First-principles data

crystal	space group	functional	result
hexagonal MgPd2Sb	P63/mmc	DFT-r2SCAN	mean Bader effective charge QB of Mg 1.60 e; mean Bader effective charge QB of Pd -0.80 e; mean Bader effective charge QB of Sb 0.00 e
orthorhombic B4Ba2Ir3Rh2	Fmmm	DFT-r2SCAN	shortest Ir–B distance 2.16 angstrom; shortest Rh–B distance 2.20 angstrom; shortest Ba–B distance 3.10 angstrom
monoclinic Co4La3Zn2	C2/m	DFT-r2SCAN	La-5d N(EF) per eV per La atom 0.76; La-4f N(EF) per eV per La atom 0.084; Co-3d N(EF) per eV per Co atom 0.54; Zn-3d N(EF) per eV per Zn atom 0.011
monoclinic Ge2Os	C2/m	DFT-r2SCAN	E_form -0.06 eV atom⁻¹
tetragonal Fe5Si3Zr	P4/mmm	DFT-r2SCAN	elastic tensor component C11 224 GPa; elastic tensor component C12 118 GPa; elastic tensor component C13 149 GPa; elastic tensor component C33 222 GPa; elastic tensor component C44 128 GPa; elastic tensor component C66 119 GPa
orthorhombic Br2OSr2	Ibam	r2SCAN+rVV10	ΔE(VB1–VB2) 0.06 eV
K2NaPdF6	I4/mmm	DFT-r2SCAN	Bader volume averaged over K sites 19.6 Å^3; Bader volume averaged over Na sites 7.2 Å^3; Bader volume averaged over Pd sites 11.8 Å^3; Bader volume averaged over F sites 15.1 Å^3
CsTlCaCl6	P312	r2SCAN+rVV10	Cl NQCC (absolute value) 24.3 MHz; position of the highest-frequency peak in the chlorine NQR spectrum 12.3 MHz
hexagonal CaNi5	P6/mmm	DFT-r2SCAN	log-log slope of magnetic moment versus volume 0.98; bulk modulus B 137 GPa
monoclinic Ba8GaZn2	C2/m	DFT-r2SCAN	elastic tensor component C44 7.1 GPa; elastic tensor component C55 3.1 GPa; elastic tensor component C66 10.0 GPa; elastic tensor component C15 -4.0 GPa; elastic tensor component C25 -0.2 GPa; elastic tensor component C35 -2.2 GPa
monoclinic F4SbTl	P21/c	DFT-r2SCAN	Tl 6s electron count per atom (filled states) 1.9; occupied Tl 6s band center relative to the valence band maximum -2.39 eV; Tl 6p electron count per atom (filled states) 0.4; occupied Tl 6p band center relative to the valence band maximum -3.40 eV; Sb 5s electron count per atom (filled states) 1.6; occupied Sb 5s band center relative to the valence band maximum -5.30 eV
tetragonal MoRh2W	I4/mmm	DFT-r2SCAN	NN Rh–Rh separation 2.73 angstrom; shortest W–Mo distance 2.73 angstrom
NiPd2Sb4	C2/m	DFT-r2SCAN	plasma frequency ωp 5.55 eV; √⟨v_F²⟩ 7.72 ×10⁵ m/s; bulk resistivity × electron mean free path 13.3 ×10⁻¹⁶ Ω m²; minimum plasma energy ħω_p 4.52 eV; plasma frequency along the direction where it is highest 6.23 eV; resistivity–mean free path product along the best axis 10.9 ×10⁻¹⁶ Ω m²
trigonal BiCsF6Zn	P-31c	r2SCAN shifted to the HSE06 gap	refractive index perpendicular to the c axis at 589 nm 1.55; index of refraction for c-polarized light (589 nm) 1.52
tetragonal AsO4Sm	I41/amd	DFT-r2SCAN	n-type DOS effective mass 0.47 m₀; Nc at room temperature 8.1e+18 cm^-3; energy offset of the second conduction band from the first 1.76 eV; hole eff. mass 3.1 m₀; density of states effective mass of holes 7.2 m₀; Nv at room temperature 4.9e+20 cm^-3
orthorhombic Ca5In2Sb6	Pbam	r2SCAN+rVV10	electron effective mass m* 0.34 m₀